formula	space group	case	method	remark	workfunction [eV]	measured
(11$\bar{2}$0)-oriented VSnO$_2$ surface	R$\bar{3}$m	t$_{film}$ = 4.6 Å	HSE06	doubtful	4.10	-
(100)-oriented Sn$_2$HgBi$_2$ surface	P$\bar{1}$	t$_{film}$ = 8.8 Å	LDA	-	4.47	-
Pt2Cu	Pnma	(100) surface, 7.6 Å film	r2SCAN	-	5.38	-
(311)-oriented Cu$_3$Ge surface	Pm$\bar{3}$m	t$_{film}$ = 11.0 Å	r2SCAN	-	4.51	Cu3Ge (ε1, orthorhombic, Pmmn): work function 4.47 eV (film, epitaxial on c-plane sapphire, average, calibrated against HOPG, KPFM)